- SiH2I2 adsorption complex on an amorphous SiO2 surface carrying Si-CH3 groups (4.1 groups/nm²), coverage 0.69 per nm², intact: r²SCAN+rVV10 (remark: one small patch, and a learned potential made the glass) shortest nonbonded distance from adsorbate I to surface O 3.53 Å, largest change in I-Si bond length on adsorption 0.013 Å, largest change in Si-H bond length on adsorption -0.001 Å